Computed values

compound; symmetry; case; method; remark; result
MgHfTiO5; C2/m; -; r²SCAN; doubtful; hole mass (harmonic mean over directions) 1.070 m_e
ordered In0.75Ga0.25Se0.75S0.25; Pm; -; r2SCAN+rVV10; -; "hole mass (harmonic mean over directions) 0.264 m_e; shear modulus (Hill average) 16.99 GPa; Young's modulus (Hill average) 42.70 GPa; Poisson's ratio (Hill average) 0.257"
BaSrH3NO6; P-6; -; GGA-PBE; doubtful; hole mass (harmonic mean over directions) 4.180 m_e
WS2; P63/mmc; sheet, 1 layer; rVV10; -; hole mass (harmonic mean over directions) 0.429 m_e
scandium aluminate (ScAlO3); R-3; -; r²SCAN; doubtful; hole mass (harmonic mean over directions) 2.026 m_e
Cd3Se2S; Cmc2_1; -; LDA; -; hole mass (harmonic mean over directions) 0.222 m_e
MoW2O9; Cmmm; -; r²SCAN; -; "hole mass (harmonic mean over directions) 1.880 m_e; shear modulus (Hill average) 119.1 GPa; Young's modulus (Hill average) 295.0 GPa; Poisson's ratio (Hill average) 0.239; longitudinal speed of sound in a polycrystal 7.843 km/s; transverse speed of sound in a polycrystal 4.596 km/s"
GeTiN2O; P2_1; -; mBJ; doubtful; hole mass (harmonic mean over directions) 2.857 m_e
Cu3VSeS3; R3m; -; LDA; -; "hole mass (harmonic mean over directions) 0.598 m_e; energy of mixing from Cu3VS4 and Cu3VSe4 in the P-43m structure -2.953 meV/atom"
HfGeSi4N8; R3m; -; GGA-PBE; -; hole mass (harmonic mean over directions) 0.683 m_e
K4AgAuSb2; C2/m; -; PBEsol+D3; -; hole mass (harmonic mean over directions) 1.127 m_e
Al4Ga2Se3S3; -; sheet; r²SCAN; doubtful; hole mass (harmonic mean over directions) 2.801 m_e